crystal & symmetry & experiment & functional & result \\
\hline
PbO & P4/nmm & density 9.3 g/cm³ (litharge (tetragonal)) & rev-vdW-DF2 & ρ_calc 8.95 g/cm^3; energy above the lowest-energy combination of other phases -192 meV atom⁻¹ \\
SrCa2SnS4 & R-3m & - & r2SCAN & ρ_calc 3.48 g/cm^3; cohesion energy 4.54 eV/atom \\
BaIn4 & I4/mmm & - & r2SCAN & ρ_calc 6.54 g/cm^3; energy above the lowest-energy combination of other phases -53 meV atom⁻¹; cohesion energy 2.84 eV/atom; total density of states (TDOS) at EF 0.19 per eV per atom \\
TiP & Fm-3m & TiP (hexagonal, P63/mmc): density 4.08 g/cm³ (298 K) & PBEsol & ρ_calc 4.37 g/cm^3; total density of states (TDOS) at EF 0.62 per eV per atom \\
Zr2N2Se & P63/mmc & - & r2SCAN & ρ_calc 6.27 g/cm^3; energy above the lowest-energy combination of other phases -155 meV atom⁻¹; cohesion energy 6.59 eV/atom \\
La2Pd2I & C2/m & - & r2SCAN & ρ_calc 6.94 g/cm^3; energy above the lowest-energy combination of other phases 63 meV atom⁻¹; cohesion energy 4.51 eV/atom; total density of states (TDOS) at EF 0.58 per eV per atom \\
ScAlO3 & R3m & ScAlO3 (perovskite, Pnma): density 4.28 g/cm³ & r2SCAN & ρ_calc 3.84 g/cm^3; energy above the lowest-energy combination of other phases 49 meV atom⁻¹; cohesion energy 6.76 eV/atom \\
Na2BeH4 & Fddd & - & r²SCAN+D3 & ρ_calc 1.30 g/cm^3; energy above the lowest-energy combination of other phases 28 meV atom⁻¹ \\
Ca4BiAsI2 & R-3m & - & r²SCAN+rVV10 & ρ_calc 4.44 g/cm^3; energy above the lowest-energy combination of other phases 32 meV atom⁻¹; cohesion energy 3.66 eV/atom \\
AgCu2TaS4 & P-42m & - & r2SCAN & ρ_calc 4.93 g/cm^3; energy above the lowest-energy combination of other phases -10 meV atom⁻¹; cohesion energy 4.49 eV/atom \\
AlTeI & P63mc & - & r²SCAN+rVV10 & ρ_calc 4.43 g/cm^3; energy above the lowest-energy combination of other phases 7 meV atom⁻¹; cohesion energy 3.21 eV/atom \\
Sr3B2Se6 & Pnnm & - & r²SCAN+rVV10 & ρ_calc 3.94 g/cm^3; cohesion energy 4.46 eV/atom \\
ordered LiIn0.5Al0.5 & F-43m & - & r2SCAN & ρ_calc 3.65 g/cm^3; cohesion energy 2.56 eV/atom; total density of states (TDOS) at EF 0.134 per eV per atom \\
Na2SrHgAs2 & Pmc21 & - & r2SCAN & ρ_calc 5.35 g/cm^3; energy above the lowest-energy combination of other phases -12 meV atom⁻¹; cohesion energy 2.45 eV/atom \\
LaCu4PO & Cmcm & - & r²SCAN+rVV10 & ρ_calc 7.17 g/cm^3; energy above the lowest-energy combination of other phases 1 meV atom⁻¹; cohesion energy 5.03 eV/atom; total density of states (TDOS) at EF 0.21 per eV per atom \\
Li3BiBr6 & P31m & - & r2SCAN & ρ_calc 3.91 g/cm^3; energy above the lowest-energy combination of other phases 38 meV atom⁻¹; cohesion energy 2.84 eV/atom \\
Pb4As3 & R-3m & - & r²SCAN+rVV10 & ρ_calc 8.91 g/cm^3; energy above the lowest-energy combination of other phases 9 meV atom⁻¹; cohesion energy 3.18 eV/atom; total density of states (TDOS) at EF 0.30 per eV per atom \\
BiAuO2 & C2/m & - & r2SCAN & ρ_calc 10.27 g/cm^3; cohesion energy 3.61 eV/atom \\
BaPdAs & P213 & - & r²SCAN+rVV10 & ρ_calc 6.88 g/cm^3; energy above the lowest-energy combination of other phases -34 meV atom⁻¹; cohesion energy 4.31 eV/atom; total density of states (TDOS) at EF 0.29 per eV per atom \\
LaAl & Cmcm & density 5.145 g/cm³ (X-ray density) & r2SCAN & ρ_calc 5.18 g/cm^3; energy above the lowest-energy combination of other phases -20 meV atom⁻¹; cohesion energy 4.23 eV/atom; total density of states (TDOS) at EF 0.35 per eV per atom \\
CaAuP & P63/mmc & - & r²SCAN+rVV10 & ρ_calc 7.24 g/cm^3; energy above the lowest-energy combination of other phases -90 meV atom⁻¹; cohesion energy 4.19 eV/atom; total density of states (TDOS) at EF 0.06 per eV per atom \\
Sr2ZrSi3O10 & P-1 & - & r2SCAN & ρ_calc 4.41 g/cm^3; energy above the lowest-energy combination of other phases 79 meV atom⁻¹; cohesion energy 6.48 eV/atom \\
Mg2ScS3 & C2/m & - & r2SCAN & ρ_calc 2.95 g/cm^3; cohesion energy 4.45 eV/atom; total density of states (TDOS) at EF 0.247 per eV per atom \\
Th3C5 & C2 & - & r²SCAN+rVV10 & ρ_calc 9.55 g/cm^3; energy above the lowest-energy combination of other phases 18 meV atom⁻¹; cohesion energy 7.59 eV/atom; total density of states (TDOS) at EF 0.35 per eV per atom \\
Ca3Mg5Pd2 & P4/mbm & - & r2SCAN & ρ_calc 3.08 g/cm^3; energy above the lowest-energy combination of other phases 32 meV atom⁻¹; cohesion energy 2.68 eV/atom; total density of states (TDOS) at EF 0.60 per eV per atom \\
KLiBe2F6 & P42/n & - & r²SCAN+rVV10 & ρ_calc 2.11 g/cm^3; cohesion energy 4.95 eV/atom \\
full-Heusler LiRhGa2 & - & - & r2SCAN & ρ_calc 7.64 g/cm^3; cohesion energy 3.75 eV/atom; total density of states (TDOS) at EF 0.34 per eV per atom \\
BaRhH3 & Pm-3m & - & r2SCAN & ρ_calc 6.77 g/cm^3; cohesion energy 3.41 eV/atom; total density of states (TDOS) at EF 0.20 per eV per atom \\
MgAlB4 & P6/mmm & - & r2SCAN & ρ_calc 2.94 g/cm^3; energy above the lowest-energy combination of other phases -30 meV atom⁻¹; cohesion energy 5.19 eV/atom; total density of states (TDOS) at EF 0.11 per eV per atom \\
Li4Ni3FeO8 & R-3m & - & r²SCAN+U & ρ_calc 4.71 g/cm^3; energy above the lowest-energy combination of other phases 35 meV atom⁻¹; total density of states (TDOS) at EF 0.06 per eV per atom \\
Heusler LuCu2In & Fm-3m & - & r2SCAN & ρ_calc 10.12 g/cm^3; energy above the lowest-energy combination of other phases 39 meV atom⁻¹; cohesion energy 3.98 eV/atom; total density of states (TDOS) at EF 0.33 per eV per atom \\
As3PS6 & P1 & - & r²SCAN+D4 & ρ_calc 3.07 g/cm^3; energy above the lowest-energy combination of other phases 40 meV atom⁻¹ \\